| crystal | space group | case | method | remark | result |
|---|---|---|---|---|---|
| Au5In2Sb2(11-20) | P-3m1 | 4.1 Å thick layer | PBEsol | - | DOS near EF (about ±0.2 eV) 0.424 states/eV per atom |
| Au4Ag(110) | C2/m | 6.9 Å thick layer | PBEsol | - | DOS near EF (about ±0.2 eV) 0.282 states/eV per atom |
| Pd2Au2Cu(110) | C2/m | 3.5 Å thick layer | r2SCAN | - | DOS near EF (about ±0.2 eV) 0.500 states/eV per atom |
| Mg2CuNiGe2 | - | slab model of the (010) surface, thickness ≈ 12 Å, indexed as {001} in the underlying tetragonal cell | LDA | - | DOS near EF (about ±0.2 eV) 0.511 states/eV per atom |
| WRuB4 | P-6m2 | - | LDA | - | DOS near EF (about ±0.2 eV) 0.323 states/eV per atom |
| Pd5Ni | P4/mmm | (101) surface, 5.3 Å film | PBEsol | - | DOS near EF (about ±0.2 eV) 1.929 states/eV per atom; spin polarization near EF -44.52 %; maximum atom-resolved spin moment 0.992 μ_B |
| IrRh2Ni2Al5(11-20) | R3m | 6.2 Å thick layer | PBEsol | doubtful | DOS near EF (about ±0.2 eV) 0.475 states/eV per atom |
| MoVS3Se | Pm | 2D sheet, number of layers: 2 | HSE06+D3(BJ) | - | DOS near EF (about ±0.2 eV) 0.334 states/eV per atom |
| Mg2CuAl | - | slab model of the (0001) surface, thickness: approx. 13 Å, indexing: ordered cell, substitution: Zn for outermost Mg | vdW-DF3-opt2 | - | DOS near EF (about ±0.2 eV) 0.317 states/eV per atom |
| HgAsP(11-20) | P3m1 | 10.5 Å thick layer | r2SCAN | - | DOS near EF (about ±0.2 eV) 0.134 states/eV per atom |
| CaMg5La4(110) | P4/mmm | 11.1 Å thick layer | r2SCAN | doubtful | DOS near EF (about ±0.2 eV) 0.931 states/eV per atom |
| BaIr2As2(100) | I4/mmm | 4.0 Å thick layer | r2SCAN | - | DOS near EF (about ±0.2 eV) 0.866 states/eV per atom |
| InSnSb | P63mc | (11-20) surface, 4.2 Å film | HSE06 | doubtful | DOS near EF (about ±0.2 eV) 0.302 states/eV per atom |
| Pd2AuGa2(100) | P4/mbm | 10.7 Å thick layer | HSE06 | doubtful | DOS near EF (about ±0.2 eV) 0.371 states/eV per atom |
| Mg3Y3Pt2Al(10-10) | P-62m | 6.4 Å thick layer | HISS+SOC | doubtful | DOS near EF (about ±0.2 eV) 0.507 states/eV per atom |
| WRh4Pt4 | I4/mmm | (001) surface, 7.8 Å film | r2SCAN | - | DOS near EF (about ±0.2 eV) 1.026 states/eV per atom |
| Sc3RuRh2Ga3 | P-62m | (10-10) surface, 12.6 Å film | r2SCAN | - | DOS near EF (about ±0.2 eV) 0.583 states/eV per atom |
| ScZr4N5 | - | (110) film, about 10 Å thick ({210} on the underlying cubic axes), with P for the outermost N | PBEsol | - | DOS near EF (about ±0.2 eV) 0.363 states/eV per atom |
| BaPtGa2 | R-3m | - | HISS+SOC | - | DOS near EF (about ±0.2 eV) 0.629 states/eV per atom; Fermi velocity averaged over the Fermi surface 5.140 10⁵ m/s |
| Sc3Rh2Ag | P4/mmm | - | r2SCAN+D3(BJ)-ATM | doubtful: the k-mesh, or the interpolation on it, may be too coarse | DOS near EF (about ±0.2 eV) 0.460 states/eV per atom |
| Nb4O5(001) | P42/nmc | 4.8 Å thick layer | SG4 | - | DOS near EF (about ±0.2 eV) 0.558 states/eV per atom |
| Ni2AgIn2 | P3m1 | - | PBEsol | - | DOS near EF (about ±0.2 eV) 0.572 states/eV per atom; GH 37.63 GPa; VRH Young's modulus 101.9 GPa; elastic constant C11 170.1 GPa; elastic constant C12 105.3 GPa; elastic constant C13 70.97 GPa |
| SrPt2InSb | P21/m | - | rev-vdW-DF2 | - | DOS near EF (about ±0.2 eV) 0.530 states/eV per atom |
| La3Pd2CuAl3(10-10) | P-62m | 18.8 Å thick layer | r2SCAN+SOC | - | DOS near EF (about ±0.2 eV) 0.625 states/eV per atom |
| Ca2BiSb | R3m | - | MS-B86bl | - | DOS near EF (about ±0.2 eV) 0.137 states/eV per atom |
| Y2ZnIn(110) | Fm-3m | 12.8 Å thick layer | TM | doubtful | DOS near EF (about ±0.2 eV) 0.993 states/eV per atom |
| Y2Zn6Ge3 | P-62m | (10-10) surface, 6.5 Å film | SG4 | - | DOS near EF (about ±0.2 eV) 0.426 states/eV per atom |
| Pd2AuSn4(10-11) | R-3m | 3.7 Å thick layer | vdW-DF-cx | - | DOS near EF (about ±0.2 eV) 0.709 states/eV per atom |
| MgZrZn2 | P4/mmm | (110) surface, 6.5 Å film | PBEsol | - | DOS near EF (about ±0.2 eV) 0.771 states/eV per atom |
| 4Hb-tantalum(IV) sulfide | P63/mmc | 2D sheet, number of layers: 3 | r2SCAN+D3(BJ) | - | DOS near EF (about ±0.2 eV) 0.534 states/eV per atom |
| Ta2RuPt(001) | C2/m | 14.5 Å thick layer | AM05 | - | DOS near EF (about ±0.2 eV) 0.827 states/eV per atom |
| Ir8Pt | I4/mmm | (101) surface, 13.9 Å film | MS-B86bl | - | DOS near EF (about ±0.2 eV) 1.143 states/eV per atom |